DFT results

Formula & Case & Theory & Remark & 0 K thermochemical threshold energy [eV] \\
\hline
electron-impact cracking of Pd(PF$_{3}$)$_{3}$ gas to Pd(PF$_{3}$)$_{2}$⁺ + PF$_{3}$ + 2e⁻ & - & r2SCAN-D4//ωB97X-D3(BJ) & not checked against measurements & 9.65 \\
gas-phase dissociative electron attachment e⁻ + InMe(acac) → In(acac) + CH3⁻ & acac: acetylacetonato & B2GP-PLYP-D3(BJ)//ωB97X-D3(BJ) & not checked against measurements & 0.66 \\
the gas-phase dissociative ionization e⁻ + GaMe2(CH2SiMe3) → GaMe2 + CH2SiMe3⁺ (rearranged) + 2 e⁻ & - & B2GP-PLYP-D3(BJ)//ωB97X-D3(BJ) & not checked against measurements & 9.77 \\
the gas-phase dissociative electron attachment e⁻ + RuMe3 → RuMe2⁻ + CH3 & - & B2GP-PLYP-D3(BJ)//ωB97X-D3(BJ) & not checked against measurements; a ground state's spin is unsure & 1.50 \\
gas-phase dissociative electron attachment e⁻ + Mo(CNMe) → Mo + CNMe⁻ (as loosely held pieces) & CNMe: methyl isocyanide & ωB97M-V//ωB97X-D3(BJ) & not checked against measurements; a ground state's spin is unsure & 0.71 \\
electron-attachment-induced cleavage of vapor-phase IrOF$_{2}$ into neutral IrF$_{2}$ and the atomic oxygen anion & - & ωB97M-V//ωB97X-D3(BJ) & not checked against measurements; unsure, as CCSD(T) disagrees; includes a large, rough spin-orbit shift & 2.38 \\
the gas-phase dissociative ionization e⁻ + MgCl(OEt) → Mg(OEt) + Cl⁺ + 2 e⁻ & - & r2SCAN-D4//ωB97X-D3(BJ) & not checked against measurements & 17.75 \\
dissociative electron attachment to gas-phase MoI$_{3}$ yielding MoI$_{2}$⁻ + I & - & r2SCAN-D4//ωB97X-D3(BJ) & not checked against measurements & -0.13 \\
gas-phase dissociative electron attachment e⁻ + GeMe3(O2CH) → GeMe3 + O2CH⁻ & - & r2SCAN-D4//ωB97X-D3(BJ) & not checked against measurements & 1.01 \\
gas-phase ion-pair formation e⁻ + ScH(NHMe)2 → ScH(NHMe)⁻ + NHMe⁺ (rearranged) + e⁻ & - & B2GP-PLYP-D3(BJ)//ωB97X-D3(BJ) & not checked against measurements & 9.46 \\
gas-phase electron–TaH$_{2}$F$_{2}$ collision process yielding the TaH$_{2}$F⁺ fragment ion, a neutral F atom and 2 free electrons & - & r2SCAN-D4//ωB97X-D3(BJ) & not checked against measurements & 14.60 \\
gas-phase dissociative ionization e⁻ + Mo(cod)(CO)3 → Mo(cod)(CO)2 + CO⁺ + 2 e⁻ & cod: 1,5-cyclooctadiene & r2SCAN-D4//ωB97X-D3(BJ) & not checked against measurements & 16.06 \\
gas-phase dissociative ionization e⁻ + Hf(vinyl)Cl3 → HfCl3 + C2H3⁺ + 2 e⁻ & - & PBE0-D3(BJ)//ωB97X-D3(BJ) & not checked against measurements & 12.35 \\
the gas-phase dissociative ionization e⁻ + CF3CH=CHF → CF3CHCF⁺ (rearranged) + H + 2 e⁻ & parent molecule: (E)-1,3,3,3-tetrafluoropropene & PBE0-D3(BJ)//ωB97X-D3(BJ) & - & 11.55 \\
dissociative electron attachment to gas-phase GeHI yielding GeI⁻ + H & - & CCSD(T)//ωB97X-D3(BJ) & not checked against measurements & 1.22 \\
the gas-phase dissociative ionization e⁻ + FeF → Fe + F⁺ + 2 e⁻ & - & ωB97M-V//ωB97X-D3(BJ) & not checked against measurements; a ground state's spin is unsure & 21.92 \\
the gas-phase dissociative electron attachment e⁻ + SiMeI → SiMe⁻ + I & - & ωB97M-V//ωB97X-D3(BJ) & not checked against measurements & 2.36 \\
electron-attachment-induced cleavage of vapor-phase In(SiCl$_{3}$)Cl$_{2}$ into neutral In(SiCl$_{3}$)Cl and the atomic chlorine anion & - & B2GP-PLYP-D3(BJ)//ωB97X-D3(BJ) & not checked against measurements & 0.23 \\
electron-attachment-induced cleavage of vapor-phase LuBr$_{2}$ into neutral LuBr and the atomic bromine anion & - & ωB97M-V//ωB97X-D3(BJ) & not checked against measurements & 0.41 \\
gas-phase dissociative ionization e⁻ + RuCpEt(CO)2 → RuCp(CO)2 + C2H5⁺ + 2 e⁻ & - & r2SCAN-D4//ωB97X-D3(BJ) & not checked against measurements & 10.33 \\
gas-phase dissociative electron attachment e⁻ + GaH2(NMe2) → GaH(NMe2)⁻ + H & - & PBE0-D3(BJ)//ωB97X-D3(BJ) & not checked against measurements & 2.08 \\
the gas-phase dissociative ionization e⁻ + HfFCl3 → HfCl3⁺ + F + 2 e⁻ & - & PBE0-D3(BJ)//ωB97X-D3(BJ) & not checked against measurements & 14.46 \\
the gas-phase dissociative electron attachment e⁻ + TaO(OMe) → Ta(OMe)⁻ + O & - & PBE0-D3(BJ)//ωB97X-D3(BJ) & not checked against measurements & 7.65 \\
gas-phase dissociative electron attachment e⁻ + TeH(tBu) → Te(tBu)⁻ + H & - & B2GP-PLYP-D3(BJ)//ωB97X-D3(BJ) & not checked against measurements & 0.89 \\
polar dissociation of an isolated TiCl$_{4}$ molecule to TiCl$_{3}$⁺ and Cl⁻ by electron impact & - & B2GP-PLYP-D3(BJ)//ωB97X-D3(BJ) & not checked against measurements & 9.26 \\
polar dissociation of an isolated MoHF$_{5}$ molecule to MoF$_{5}$⁺ and H⁻ by electron impact & - & CCSD(T)//ωB97X-D3(BJ) & not checked against measurements; some of this molecule's thresholds have a large triples correction & 10.55 \\
gas-phase ion-pair formation e⁻ + HfCpF2 → HfF2⁺ + Cp⁻ + e⁻ & - & CCSD(T)//ωB97X-D3(BJ) & not checked against measurements & 10.24 \\
dissociative electron attachment to gas-phase WHF$_{2}$ yielding WHF⁻ + F & - & r2SCAN-D4//ωB97X-D3(BJ) & not checked against measurements; a ground state's spin is unsure & 4.97 \\
dissociative electron attachment to gas-phase GaBrI yielding GaI⁻ + Br & - & PBE0-D3(BJ)//ωB97X-D3(BJ) & not checked against measurements & 1.22 \\
non-resonant production of the fragment ion pair P⁺ + OH⁻ by electron impact on gaseous P(OH) & - & r2SCAN-D4//ωB97X-D3(BJ) & not checked against measurements & 12.77 \\
gas-phase ion-pair formation e⁻ + SiCl3(OtBu) → SiCl2(OtBu)⁺ + Cl⁻ + e⁻ & - & r2SCAN-D4//ωB97X-D3(BJ) & not checked against measurements & 8.13 \\
the gas-phase ion-pair formation e⁻ + MnI(CO)5 → Mn(CO)5⁺ + I⁻ + e⁻ & - & PBE0-D3(BJ)//ωB97X-D3(BJ) & not checked against measurements & 6.86 \\